DFT results

With r²SCAN, we obtain for Ta2Ni3Al [No. 194] a real part ε1 of the complex permittivity for 633 nm light of 0.53 and an ε2 at 633 nm of 25.
With r2SCAN+rVV10, we obtain for Fr3IBr2 [P-3m1] a ΔHf of -1.85 eV atom⁻¹.
Calculations on Fe3Ni3Rh2 [No. 47] with r²SCAN yield a ρλ product along the least favorable axis of 10.8 ×10⁻¹⁶ Ω m² and a transport spin polarization Pt of 47 %.
With r2SCAN+U, we obtain for Ni3OF5 [No. 6] a hull distance of 70 meV per atom and a D_calc of 4.81 g cm⁻³.
Calculations on Pd4GaSn [No. 62] with r²SCAN yield an electronic DOS at the Fermi energy of 0.33 per eV per atom.
Calculations on CeYAl2O6 [No. 44] with r2SCAN+U yield a hull distance of 25 meV per atom and a D_calc of 6.01 g cm⁻³.
Calculations on SrTcTeO6 [No. 149] with r2SCAN shifted to the HSE06 gap yield a refractive index for 589 nm light polarised normal to the c axis of 2.11 and a refractive index nc at 589 nm of 1.88.
With r2SCAN+rVV10, we obtain for RbNiPaSe3 [No. 63] an average QTAIM charge of Rb of 0.81 e, an average QTAIM charge of Ni of 0.14 e, an average QTAIM charge of Pa of 2.05 e and an average QTAIM charge of Se of -1.00 e.
Calculations on SrPd4Au8 [No. 139] with r²SCAN yield a magnitude of the Pd quadrupole coupling constant of 77.6 MHz and a highest pure quadrupole resonance frequency of palladium of 22.0 MHz.
With HSE, we obtain for Tl3NiMn2Cl9 [No. 164] a magnitude of the largest Mn magnetic moment within atomic spheres of 4.44 μB and a magnitude of the largest Ni magnetic moment within atomic spheres of 1.66 μB.
With r2SCAN+rVV10, we obtain for InRhF6 [No. 12] a hull distance of 79 meV per atom, a cohesive energy of 3.98 eV atom⁻¹ and a D_calc of 5.34 g cm⁻³.
With r²SCAN, we obtain for Pt7Zn [No. 225] a Pt–Pt nearest-neighbor distance of 2.77 Å and a NN Pt–Zn separation of 2.77 Å.
Calculations on Cr4GaC2As [P-6m2] with r²SCAN yield a bare conduction-electron plasma energy Ep of 2.54 eV, a lowest of the three principal unscreened plasma energies of 2.10 eV, a lowest plasmon energy of 20.87 eV, an αs (opaque sample) of 47 %, a light transmittance τv of a 10 nm layer of 22 % and a width of the photon-energy range with hyperbolic dispersion of 0.00 eV.
With r²SCAN, we obtain for AcAlNpO6 [No. 149] a hull distance of 1 meV per atom, a cohesive energy of 6.49 eV atom⁻¹, a D_calc of 7.46 g cm⁻³ and an E_form (SOC) of -3.351 eV atom⁻¹.
With r²SCAN, we obtain for Mg2NiRh [No. 123] a real part ε1 of the complex permittivity for 633 nm light of -9.0 and an ε2 at 633 nm of 16.
Calculations on Ca2ErRuO6 [No. 14] with r²SCAN yield a 5d orbital population per Er atom (occupied states) of 1.3, a DOS-weighted average of E − E_VBM over occupied Er 5d states of -3.16 eV, a 4d orbital population per Ru atom (occupied states) of 5.5, a DOS-weighted average of E − E_VBM over occupied Ru 4d states of -4.17 eV, a 2p orbital population per O atom (occupied states) of 5.0 and a DOS-weighted average of E − E_VBM over occupied O 2p states of -2.56 eV.
With r²SCAN, we obtain for tetragonal Ba2MgSi2O7 a 11 component of the elastic stiffness tensor in Voigt notation of 147 GPa, a 12 component of the elastic stiffness tensor in Voigt notation of 65.6 GPa, a 13 component of the elastic stiffness tensor in Voigt notation of 63.0 GPa, a 33 component of the elastic stiffness tensor in Voigt notation of 137 GPa, a 44 component of the elastic stiffness tensor in Voigt notation of 44.6 GPa and a 66 component of the elastic stiffness tensor in Voigt notation of 50.8 GPa.
With r²SCAN, we obtain for Sc3PdO [No. 140] a real part ε1 of the complex permittivity for 633 nm light of 2.6 and an ε2 at 633 nm of 13.
With r²SCAN, we obtain for LiPt2CdGa2 [No. 164] a highest pure quadrupole resonance frequency of gallium of 10.1 MHz.
With r²SCAN, we obtain for Cs4Au3Tl [No. 25] a ΔHf of -0.28 eV atom⁻¹.
Calculations on Zr2IrIn [No. 123] with r²SCAN yield a volume dependence of the magnetic moment, ∂ln m/∂ln V of 2.88 and a modulus of hydrostatic compression of 128 GPa.
With r²SCAN, we obtain for Y4ZrAg5 [No. 123] a NN Zr–Ag separation of 3.00 Å and a NN Y–Ag separation of 3.13 Å.
Calculations on RbReCl4 [No. 63] with r2SCAN+rVV10 yield a ΔHf of -1.41 eV atom⁻¹.
With r2SCAN+rVV10, we obtain for Y2GeAt2 [No. 166] an average QTAIM charge of Y of 1.76 e, an average QTAIM charge of Ge of -2.15 e and an average QTAIM charge of At of -0.69 e.
Calculations on ZnFeGaO4 [No. 74] with r2SCAN+U yield a modulus of rigidity (G) of 80.6 GPa, an E of 212 GPa, a transverse contraction ratio of 0.31, a D_calc of 5.73 g cm⁻³, a modulus of hydrostatic compression of 190 GPa and a universal elastic anisotropy index of 0.58.
With r2SCAN+U, we obtain for Ac2Pu2O7 [No. 227] a 6d orbital population per Ac atom (occupied states) of 1.0, a DOS-weighted average of E − E_VBM over occupied Ac 6d states of -3.21 eV, a 5f orbital population per Ac atom (occupied states) of 0.4, a DOS-weighted average of E − E_VBM over occupied Ac 5f states of -2.52 eV, a 6d orbital population per Pu atom (occupied states) of 1.4 and a DOS-weighted average of E − E_VBM over occupied Pu 6d states of -3.63 eV.
With r²SCAN, we obtain for HfAgGa2 [P4/mmm] an average QTAIM atomic volume of Hf of 14.7 Å³, an average QTAIM atomic volume of Ag of 19.0 Å³ and an average QTAIM atomic volume of Ga of 17.4 Å³.
Calculations on FeSeO4 [No. 62] with r2SCAN+U yield a maximum spin moment within an atomic sphere of 3.43 μB, an average spin splitting within 1 eV below the valence band maximum of 0.004 eV, a mean spin splitting ⟨ΔEs⟩ of the empty bands (lowest 1 eV) of 0.045 eV and a ΔE (lowest non-altermagnetic order minus lowest altermagnetic order) of 2.0 meV per magnetic atom.
Calculations on RbKOsCl6 [No. 149] with HSE yield a calculated VBM–CBM gap of 1.67 eV.
With r²SCAN, we obtain for Ba2Ir5B4 [Fmmm] a NN Ir–B separation of 2.17 Å and a NN Ba–B separation of 3.12 Å.
Calculations on Pd2Ag3 [No. 123] with r²SCAN yield a reflectance (λ = 450 nm) of 54 %, a reflectance (λ = 550 nm) of 60 %, a reflectance (λ = 633 nm) of 63 % and a reflectance (λ = 650 nm) of 63 %.
Calculations on PTeS3 [No. 14] with r2SCAN+rVV10 shifted to the HSE06 gap yield a calculated onset–gap separation (E_onset − E_gap) of 0.18 eV, a photon energy hν at the 10 per micron onset of direct absorption of 2.70 eV, an absorption coefficient at 589 nm from direct transitions of 6.2 per μm and a theoretical maximum power conversion efficiency of a 0.5 μm thick solar cell from direct absorption of 21.6 %.